First-principles data

* C₂₈H₂₆Cl₆N₄Pt (P1̄, #2): r²SCAN + spin-orbit coupling VB spin splitting 0.00 meV, coefficient α of the SOC-induced valence-band spin splitting 0.00 eV Å, conduction-band spin splitting 0.00 meV, spin-splitting strength α in the conduction band 0.00 eV Å
* AsCdISr (R3̄m, #166): r²SCAN + spin-orbit coupling VB spin splitting 0.00 meV, coefficient α of the SOC-induced valence-band spin splitting 0.00 eV Å, conduction-band spin splitting 0.00 meV, spin-splitting strength α in the conduction band 0.00 eV Å
* FrSb₂ (C2/m, #12): r²SCAN + spin-orbit coupling VB spin splitting 0.00 meV, coefficient α of the SOC-induced valence-band spin splitting 0.00 eV Å, conduction-band spin splitting 0.00 meV, spin-splitting strength α in the conduction band 0.00 eV Å
* AgGaS₄Sn (I4̄, #82): r²SCAN + spin-orbit coupling VB spin splitting 17 meV, conduction-band spin splitting 0.00 meV
* BiBrTe (P3m1, #156): r²SCAN + spin-orbit coupling VB spin splitting 160 meV, conduction-band spin splitting 130 meV, spin-splitting strength α in the conduction band 2.2 eV Å
* AlCl₆NS₂ (P2₁/m, #11): r²SCAN + spin-orbit coupling VB spin splitting 0.00 meV, coefficient α of the SOC-induced valence-band spin splitting 0.00 eV Å, conduction-band spin splitting 0.00 meV, spin-splitting strength α in the conduction band 0.00 eV Å
* C₉H₁₃N₃O₄ (P1̄, #2): r²SCAN + spin-orbit coupling VB spin splitting 0.00 meV, coefficient α of the SOC-induced valence-band spin splitting 0.00 eV Å, conduction-band spin splitting 0.00 meV, spin-splitting strength α in the conduction band 0.00 eV Å
* C₉H₁₃ClNO₂P (P1̄, #2): r²SCAN + spin-orbit coupling VB spin splitting 0.00 meV, coefficient α of the SOC-induced valence-band spin splitting 0.00 eV Å, conduction-band spin splitting 0.00 meV, spin-splitting strength α in the conduction band 0.00 eV Å
* Ba₃GeO₅ (R3m, #160): r²SCAN + spin-orbit coupling VB spin splitting 0.00 meV, conduction-band spin splitting 0.00 meV
* gamma-AlNaO₂: r²SCAN + spin-orbit coupling VB spin splitting 0.00 meV, conduction-band spin splitting 0.00 meV
* AsSe₄Y (P1̄, #2): r²SCAN + spin-orbit coupling VB spin splitting 0.00 meV, coefficient α of the SOC-induced valence-band spin splitting 0.00 eV Å, conduction-band spin splitting 0.00 meV, spin-splitting strength α in the conduction band 0.00 eV Å
* BiCsMgTe₃ (P2₁/m, #11): r²SCAN + spin-orbit coupling VB spin splitting 0.00 meV, coefficient α of the SOC-induced valence-band spin splitting 0.00 eV Å, conduction-band spin splitting 0.00 meV, spin-splitting strength α in the conduction band 0.00 eV Å
* CrN₄Sr₃ (Pmn2₁, #31): r²SCAN + spin-orbit coupling VB spin splitting 0.00 meV, conduction-band spin splitting 0.00 meV
* C₇H₄O₃Pb (P2₁/c, #14): r²SCAN + spin-orbit coupling VB spin splitting 0.00 meV, coefficient α of the SOC-induced valence-band spin splitting 0.00 eV Å, conduction-band spin splitting 0.00 meV, spin-splitting strength α in the conduction band 0.00 eV Å
* ordered Sc₀.₁₂₅Ga₀.₈₇₅N (Cm, #8): r²SCAN + spin-orbit coupling VB spin splitting 0.00 meV, coefficient α of the SOC-induced valence-band spin splitting 0.08 eV Å, conduction-band spin splitting 0.00 meV
* La₃O₁₆V₄Y (C222, #21): r²SCAN + spin-orbit coupling VB spin splitting 0.00 meV, conduction-band spin splitting 0.00 meV
* Sr2IrTaO6 (C2/m): r²SCAN + spin-orbit coupling VB spin splitting 0.00 meV, coefficient α of the SOC-induced valence-band spin splitting 0.00 eV Å, conduction-band spin splitting 0.00 meV, spin-splitting strength α in the conduction band 0.00 eV Å
* BaBiBS4 (C2/m): r²SCAN + spin-orbit coupling VB spin splitting 0.00 meV, coefficient α of the SOC-induced valence-band spin splitting 0.00 eV Å, conduction-band spin splitting 0.00 meV, spin-splitting strength α in the conduction band 0.00 eV Å
* C₄H₄CuN₂O₄Re (P2₁/c, #14): r²SCAN + spin-orbit coupling VB spin splitting 0.00 meV, coefficient α of the SOC-induced valence-band spin splitting 0.00 eV Å, conduction-band spin splitting 0.00 meV, spin-splitting strength α in the conduction band 0.00 eV Å
* BO₃Y (Cmcm, #63): r²SCAN + spin-orbit coupling VB spin splitting 0.00 meV, coefficient α of the SOC-induced valence-band spin splitting 0.00 eV Å, conduction-band spin splitting 0.00 meV, spin-splitting strength α in the conduction band 0.00 eV Å
* SiH4Te (Amm2): r²SCAN + spin-orbit coupling VB spin splitting 0.00 meV, coefficient α of the SOC-induced valence-band spin splitting 0.09 eV Å, conduction-band spin splitting 0.00 meV
* AuS₃Sb (P2₁/c, #14): r²SCAN + spin-orbit coupling VB spin splitting 0.00 meV, coefficient α of the SOC-induced valence-band spin splitting 0.00 eV Å, conduction-band spin splitting 0.00 meV, spin-splitting strength α in the conduction band 0.00 eV Å
* CuS₃ScSr (C2/m, #12): r²SCAN + spin-orbit coupling VB spin splitting 0.00 meV, coefficient α of the SOC-induced valence-band spin splitting 0.00 eV Å, conduction-band spin splitting 0.00 meV, spin-splitting strength α in the conduction band 0.00 eV Å
* Y2UO6 (Immm): r²SCAN + spin-orbit coupling VB spin splitting 0.00 meV, coefficient α of the SOC-induced valence-band spin splitting 0.00 eV Å, conduction-band spin splitting 0.00 meV, spin-splitting strength α in the conduction band 0.00 eV Å
* CsTiF5 (Immm): r²SCAN + spin-orbit coupling VB spin splitting 0.00 meV, coefficient α of the SOC-induced valence-band spin splitting 0.00 eV Å, conduction-band spin splitting 0.00 meV, spin-splitting strength α in the conduction band 0.00 eV Å
* Ca₃Sb₄Sr₂ (P2₁/c, #14): r²SCAN + spin-orbit coupling VB spin splitting 0.00 meV, coefficient α of the SOC-induced valence-band spin splitting 0.00 eV Å, conduction-band spin splitting 0.00 meV, spin-splitting strength α in the conduction band 0.00 eV Å
* C₁₃H₁₄OS (P1̄, #2): r²SCAN + spin-orbit coupling VB spin splitting 0.00 meV, coefficient α of the SOC-induced valence-band spin splitting 0.00 eV Å, conduction-band spin splitting 0.00 meV, spin-splitting strength α in the conduction band 0.00 eV Å
* O₉V₂Zn₄ (P2₁, #4): r²SCAN + spin-orbit coupling VB spin splitting 1 meV, conduction-band spin splitting 1 meV
* Ba₃Bi₂Pd (Pnma, #62): r²SCAN + spin-orbit coupling VB spin splitting 0.00 meV, coefficient α of the SOC-induced valence-band spin splitting 0.00 eV Å, conduction-band spin splitting 0.00 meV, spin-splitting strength α in the conduction band 0.00 eV Å
* Br₄CaLiNa (Imma, #74): r²SCAN + spin-orbit coupling VB spin splitting 0.00 meV, coefficient α of the SOC-induced valence-band spin splitting 0.00 eV Å, conduction-band spin splitting 0.00 meV, spin-splitting strength α in the conduction band 0.00 eV Å
* CdCl₄In₂ (Pbam, #55): r²SCAN + spin-orbit coupling VB spin splitting 0.00 meV, coefficient α of the SOC-induced valence-band spin splitting 0.00 eV Å, conduction-band spin splitting 0.00 meV, spin-splitting strength α in the conduction band 0.00 eV Å
* CaMgSbI (R-3m): r²SCAN + spin-orbit coupling VB spin splitting 0.00 meV, coefficient α of the SOC-induced valence-band spin splitting 0.00 eV Å, conduction-band spin splitting 0.00 meV, spin-splitting strength α in the conduction band 0.00 eV Å